- amorphous SiO2 with 4.1 F per nm², etch step (*O)SiF3 + Cl(g) → *O• + SiClF3(g) (Cl• breaking the last Si-O back bond, from the Si side; once the site has reacted with 1 HF), at a site where one Si atom starts bonded to F at 1.56, F at 1.56, F at 1.57, O at 1.60 Å, 1.45 nm² cell: transition-state theory on rev-vdW-DF2//r2SCAN+rVV10 (remark: r2SCAN+rVV10 missed its lab check on barriers; one patch of a glass that a learned potential made; one site of one small amorphous model; semilocal DFT tends to lower or remove radicals' barriers; the products lie above the transition state; the surface is metastable, as it has a lower form) log10 of the rate constant of crossing the barrier in s⁻¹ (from the adsorbed state, 25 °C) -3.6, log10 of the rate constant of crossing the barrier in s⁻¹ (from the adsorbed state, 250 °C) 3.1
- O-vacancy defect near the HfO2(100) (orthorhombic)/SiO2 (amorphous) interface, interface 2, 0.4 Å deep in orthorhombic HfO2, Hf coordination 2: hybrid DFT (HSE06) (remark: one site in one model; a metastable level; this method missed its lab check) transition level above valence band of orthorhombic HfO2 (+2/+1) 4.70 eV, transition level below conduction band of orthorhombic HfO2 (+2/+1) 1.33 eV, transition level above valence band of amorphous SiO2 (+2/+1) 5.12 eV, transition level below conduction band of amorphous SiO2 (+2/+1) 2.35 eV, transition level above valence band of orthorhombic HfO2 (+1/0) 4.58 eV, transition level below conduction band of orthorhombic HfO2 (+1/0) 1.45 eV
- a free-standing (001) film of 10 cation layers cut from rutile (P42/mnm) TiO2, 2×2 cell, with 4 HF taken up on each face per 84 Å² cell: LDA on r2SCAN+rVV10 geometries (remark: not checked against measurements; sensitive to the arrangement of H) magnitude of the difference between its faces' vacuum levels 0.01 eV
- AlCl3 adsorbed on Al-terminated RuAl(100) precovered with 11.2 CO per nm², 1.07 nm² cell: optB88-vdW//rev-vdW-DF2 (remark: the same calculation in rev-vdW-DF2 missed its lab check on clean surfaces; it may split as it lands; it binds differently on the clean surface) change in adsorption energy from the clean surface (positive if weaker) 2.13 eV
- CoAl(001)/PbTiO3(001)/CoAl(001) capacitor (P4mm film, Co-terminated electrodes) under short-circuit boundary conditions, 16 cation layers, TiO2 below, PbO above, CsCl-type CoAl lattice-matched to the film, abrupt interfaces, monodomain, polarization oriented toward the top interface, numbering from the bottom interface (P points away from it): r2SCAN+rVV10 (remark: not checked against measurements) density of states at the Fermi level in cation plane 13 0.045 per eV per cation, density of states at the Fermi level in cation plane 14 0.027 per eV per cation, density of states at the Fermi level in cation plane 15 0.43 per eV per cation, density of states at the Fermi level in cation plane 16 0.45 per eV per cation
- amorphous InGaZnO_x (In/Ga/Zn molar ratio 1/4/1), O atom (bonded to 2 Ga and 1 Zn; 3.26 Å from the defect) at interstitial H (charge +1; as a hydroxyl; nearest metals Ga at 2.4 Å, In at 2.7 Å, Ga at 3.0 Å, Zn at 3.1 Å and Ga at 3.4 Å): HSE06 on r2SCAN geometries (remark: such values missed their lab check; a learned potential made the glass) quadrupole coupling C_Q of ¹⁷O 4.92 MHz
- initially clean α-Al2O3(0001) after substitution of O by 2 F (0.7 nm⁻²), recoil ejection of F from the surface, outward normal impulse on the fluorine atom, bound to the surface via 3 aluminum neighbors and recessed 2.33 Å from the highest atom, recoil energy 14.97 eV, one trajectory in a 1.37 nm² cell at 0 K: r2SCAN molecular dynamics greatest force pulling the F back 6.91 eV/Å, rise of the F at the greatest force 1.43 Å, angle of its flight from the normal (as the F comes clear) 28 degrees, kinetic energy of its lateral motion (as the F comes clear) 0.68 eV, kinetic energy of the slab (as the F comes clear) 3.30 eV, largest displacement in the slab (as the F comes clear) 1.89 Å
- hexagonal lanthanum oxide (space group P-3m1, #164), C dopant on an O site, μ_tot(q = -1) = 1 μB, μ_tot(q = -2) = 0 μB: DFT (r2SCAN) (remark: such energies were too low in their lab check) vertical emission energy if radiative (electron capture at charge -1) 0.60 eV, vertical photoionization energy (electron release from charge -2) 1.95 eV
- clean (2 × 1) Si(001) surface, band of the antisymmetric Ge-H stretch of GeH2 bonded to Ge (one mode per cell) at the reacting site after the step Ge2H6(g) → Ge2H5* + H* (at neighbouring atoms of two dimers in one row (bare Si and bare Ge)), 2.4 nm² supercell: rev-vdW-DF2 (remark: the product may have lower forms) harmonic wavenumber 2089 cm-1
- InGaZnO4 in a low-density amorphous state at 5.53 g/cm³, O atom (bonded to 3 In and 1 Zn; 3.21 Å from the defect) at an O vacancy with one H 3.2 Å away (charge -1; as H on metal; the missing O was bonded to 3 In and 1 Ga; the metals nearest to the vacant site are Zn at 1.4 Å, In at 1.8 Å, In at 2.3 Å, Ga at 3.0 Å and Ga at 3.5 Å): DFT (r2SCAN) (remark: such values missed their lab check; a learned potential made the glass; metals trap two of the electrons, and in HSE06 such forms are almost never as stable as charge +1; includes a lasting rearrangement of the glass) quadrupole coupling C_Q of ¹⁷O -1.77 MHz, field-gradient asymmetry η 0.31
- aqueous Ge-Ge bond oxidation with H2O2 as the oxidant in the Ge(GeH3)(SiH3)(OH)-GeH3 cluster used to model SiGe, extra explicit H2O: 3, etchant: 1 mol/L, path: alternative to lowest found, mechanism: multistep oxidation: ωB97M-V/SMD//B3LYP-D4 (remark: this method missed its lab check; ωB97M-V's barriers for Ge and SiGe are far above those from measured etch rates) Gibbs energy barrier at 25 °C (largest rise from the reactants or any minimum reached first) 152.4 kJ/mol
- orthorhombic strontium bismuth tantalate (space group Cmc21, #36), Ce dopant on a Sr site: r2SCAN with HSE06 band edges (remark: less sure for a partly filled d or f shell; the host's gap is unsure; not checked against measurements) transition level above valence band (+2/+1) 2.13 eV, transition level below conduction band (+2/+1) 1.64 eV
- amorphous In-Ga-Zn oxide (In:Ga:Zn = 1:3:6), Zn atom (bonded to 4 O; 3.65 Å from the defect) at interstitial H (charge -1; as H on metal; nearest metals Zn at 1.7 Å, Zn at 1.8 Å, Zn at 1.9 Å, Zn at 2.4 Å and Ga at 3.1 Å): DFT (r2SCAN) (remark: such values missed their lab check; a learned potential made the glass; usually not the lowest form at this charge; includes a lasting rearrangement of the glass) quadrupole coupling C_Q of ⁶⁷Zn 34.5 MHz, field-gradient asymmetry η 0.32
- ferroelectric LiTaO3 (space group R3c), Fe on Ta's site: DD-RSH-CAM distance from the Fe atom to its nearest neighbour, O (charge -3) 2.02 Å, displacement of the Fe atom from the lattice site (charge -3) 0.04 Å
- amorphous In-Ga-Zn oxide (In:Ga:Zn = 3:2:1), O atom (bonded to 2 In and 1 Ga; 2.62 Å from the defect) at interstitial H (charge -1; as H on metal; nearest metals Zn at 1.6 Å, In at 1.9 Å, In at 2.8 Å, Ga at 3.1 Å and In at 3.4 Å): DFT (r2SCAN) (remark: not checked against measurements; a learned potential made the glass; usually not the lowest form at this charge; includes a lasting rearrangement of the glass; without the cell's charged background, about 0.2 eV higher per unit of positive charge; with the core hole its sign may differ) initial-state O 1s binding-energy shift (relative to its element's mean in the defect-free film) -0.12 eV, initial-state O 1s binding-energy shift (relative to the same atom without the defect) 0.05 eV
- the aqueous cleavage of the Si-O bond of SiF3-OSi(OH)3 (a cluster model of SiO2) by HF2⁻, 1 further explicit water, etchant at 1 mol/L, associative path: ωB97M-V/SMD//B3LYP-D4 (remark: this method missed its lab check; with so few waters the barrier may be far off) Gibbs energy barrier at 25 °C (largest rise from the reactants or any minimum reached first) 32.4 kJ/mol, log10 of the Eyring rate per bond in s⁻¹ (25 °C, 1 mol/L of etchant) 7.1
- m-zirconia, Cl dopant on an O site neighboring a Si dopant on a Zr site, q = 0, S = 1/2, 3-fold coordinated O site with a mean Zr–O distance of 2.09 Å, approximate C1 symmetry: DD-PBE0 on HSE06 geometries (remark: this charge is never the stable one) net spin on all the Cl atoms 0.01 electrons, net spin on all the O atoms 0.29 electrons, net spin on all the Si atoms 0.00 electrons, net spin on all the Zr atoms 0.70 electrons
- OH-covered monoclinic HfO2(-111) (2.3 terminal OH nm⁻², 2.3 bridging OH nm⁻²), band of the rock of CH3 bonded to C (mixed with the twist of CH2 bonded to C and Ga; bend of OH bonded to Ga and Hf; 4 modes per cell) at the reacting site after the step O-H* + GaEt3 → O-GaEt2* + C2H6, 1.3 nm² supercell: DFT (PBEsol) (remark: not checked against measurements; the product may have lower forms; rough, from few k-points) infrared intensity (per cell, summed over both in-plane directions) 200 km/mol
- zinc-blende ZnSe (space group F-43m, #216), Se vacancy, μ_tot(q = +2) = 0 μB, μ_tot(q = +1) = 1 μB: DD-r2SCAN (remark: one charge is never the lowest (negative U); from an extrapolated curve; such values missed their lab check) relaxation energy (charge +1, from the geometry of charge +2) 0.82 eV
- gas-phase dissociation LaCl2(OEt)⁻ → LaCl(OEt) + Cl⁻: ωB97M-V//ωB97X-D3(BJ) (remark: not checked against measurements) dissociation energy at 0 K 2.73 eV
- NH2- and NH-covered beta-phase Si3N4(10-10) (4.5 and 4.5 per nm², respectively), C atom (bonded to 3 H and C; one of 2 alike) of intact adsorbed ZnEt2, adsorbed at an areal density of 0.76/nm²: PBEsol ΔSCF on r2SCAN+rVV10 geometries (remark: not checked against measurements) core-level C 1s binding-energy shift (relative to C bonded to 3 H and C in gaseous ZnEt2) -1.78 eV
- diamond-cubic Ge (space group Fd-3m), Cd on Ge's site, at the measured lattice, charge 0, spin 1, about C3v symmetry, nucleus: Ge with 4 Ge at 2.45 to 2.46 Å, 3.94 Å from the atom with the most spin, mean of 6 alike: DD-PBE0 on HSE06 geometries (remark: probably depends on the cell's size; sensitive to the k-mesh) net spin on the atom (in its Voronoi cell) 0.030 electrons
- the reaction CH3CH2OH* → CH3CHOH* + H* on Mo(110) precovered with 2.9 (CH3)3CN per nm², 1.75 nm² cell: RPBE//rev-vdW-DF2 (remark: the clean surface's cell may differ in width) energy of the transition state less that on the clean surface, both relative to the gas 0.98 eV
- hexagonal Ti2AlN (space group P63/mmc, #194), Pd dopant on a Ti site: DFT (r2SCAN) (remark: not checked against measurements) solution energy (against bulk Pd and bulk Ti) 2.08 eV
- the reaction Rh(acac)3* + O* → Rh(CH3C(O)CHC(CH2)O)(acac)2* + OH* on Rh(211) precovered with 5.6 O per nm², 1.78 nm² cell, acac: acetylacetonate: harmonic transition-state theory on r2SCAN+rVV10//rev-vdW-DF2 (remark: the same calculation in rev-vdW-DF2 missed its lab check on clean surfaces' barriers; the layer rearranges into a higher form than its reference, and a lower one may exist; the slab's lower magnetic state isn't used; may be too fast, as any rise to the separated fragments isn't counted) log10 of the forward rate constant in s⁻¹ (200 °C, per site at unit coverages) 2.4, log10 of the forward rate constant in s⁻¹ (300 °C, per site at unit coverages) 4.1, log10 of the forward rate constant in s⁻¹ (400 °C, per site at unit coverages) 5.3
- amorphous In-Ga-Zn oxide (In:Ga:Zn = 2:1:2), O atom (neighbours Zn at 1.95 Å (which has 5 O), Ga at 1.95 Å (5 O), In at 2.06 Å (6 O); 2.4 Å from the defect) at interstitial H (charge -1; as H on metal; nearest metals Ga at 1.7 Å, In at 1.8 Å, Zn at 3.0 Å, In at 3.0 Å and Zn at 3.1 Å): LAK ΔSCF on r2SCAN geometries (remark: not checked against measurements; a learned potential made the glass; usually not the lowest form at this charge; includes a lasting rearrangement of the glass; without the cell's charged background, about 0.2 eV higher per unit of positive charge) core-level O 1s binding-energy shift (relative to its element's mean in the defect-free film) -0.66 eV
- HZO (space group Pc, #7), Sc dopant on a Hf site neighboring an O vacancy, O position, neighbour shell 2 Hf + 2 Zr averaging 2.19 Å, spin moment 1 μB at q = 0, 0 μB at q = -1, metastable at q = 0: HISS (remark: such values missed their lab check) vertical emission energy if radiative (electron capture at charge 0) 0.76 eV, vertical photoionization energy (electron release from charge -1) 2.75 eV
- Ru at the Σ13 (510)[001] symmetric tilt grain boundary in fcc Cu, substituting for Cu, 3.07 solute atoms per nm²: PBEsol + Landauer transport (remark: the same calculation in r2SCAN missed its lab check on pure metals' clean boundaries; what a magnetic solute adds depends strongly on the functional; the functionals differ on the solute's moment; may not be converged; its magnetic state is unsure) specific resistance added to the clean boundary's 0.325 fΩ m², specific resistance 0.436 fΩ m², mean electron reflection probability 33.1 %, Landauer conductance per area 0.7580 ×10¹⁵ S/m²
- amorphous Ga2O3, Ga atom (neighbours O at 1.85, 1.89 and 1.98 Å; nearest metal Ga at 3.14 Å; 2.42 Å from the defect) with the most spin in its sphere at an O vacancy with one H 3.4 Å away (charge 0; as H on metal; the missing O was bonded to 3 Ga; the metals nearest to the vacant site are Ga at 2.2 Å, Ga at 2.4 Å, Ga at 2.6 Å, Ga at 3.1 Å and Ga at 3.3 Å): DFT (r2SCAN) (remark: a learned potential made the glass; this form is never the stable one in HSE06) net s spin on the atom (in its PAW sphere) 0.230 electrons, net p spin on the atom (in its PAW sphere) 0.144 electrons, net d spin on the atom (in its PAW sphere) -0.004 electrons
- hexagonal gallium nitride, Li dopant on a Ga site neighboring an O dopant on a N site, μ_tot(q = +1) = 2 μB, μ_tot(q = 0) = 1 μB: HISS (remark: from an extrapolated curve; such barriers missed their lab check, and real ones can be far lower) classical capture barrier from the configuration-coordinate curves (electron capture at charge +1) 1.64 eV
- near-interface interstitial H atom in the HfO2-on-GaN(0001) stack, N-face (000-1) GaN/HfO2 interface 2, 2.4 Å on the GaN side, bonded to 1 N in charge state +1, to 3 Ga in charge state -1: TASK (remark: one site in one model; a metastable level in HSE06; the same calculation in HSE06 missed its lab check) transition level above valence band of GaN (0/-1) 0.91 eV
- amorphous InGaZnO_x (In/Ga/Zn molar ratio 2/3/1), O atom (neighbours Zn at 1.89 Å (which has 4 O), Ga at 2.06 Å (5 O), In at 2.12 Å (6 O), In at 2.14 Å (6 O)), defect-free quenched model 1 in its rearranged, lower-energy state, convolved with a 1 eV broadening function, energy axis calibrated on the observed ZnO peak: LAK with a full core hole on r2SCAN geometries (remark: such values missed their lab check; a learned potential made the glass) onset of the O K-edge absorption (where the cross-section reaches 0.25 Mb) 532.26 eV, centroid of the O K-edge absorption (over 528 to 548 eV) 538.94 eV, peak energy of the O K-edge absorption (1st of 4 peaks) 534.5 eV, peak energy of the O K-edge absorption (2nd of 4 peaks) 536.3 eV, peak energy of the O K-edge absorption (3rd of 4 peaks) 539.5 eV, peak energy of the O K-edge absorption (4th of 4 peaks) 542.3 eV